| compound | space group | case | method | remark | result |
|---|---|---|---|---|---|
| 1T-VBr2 | - | sheet, 4 layers | LDA (VWN) | not the ground state | highest spin moment of any atom 2.598 μB |
| Zn4HgS3Te2 (11-20) surface | R3m | 6.1 Å film | OFR2 | doubtful: it includes the strain energy of another functional's geometry | surface formation energy 0.3 J/m² |
| MoWGe4 (110) surface | P4/mmm | 7.0 Å film | DFT-r2SCAN | - | electron work function 4.4 eV |
| LiN3 (11-20) surface | R-3m | 8.1 Å film | TM | - | ionization potential (IP) 5.8 eV |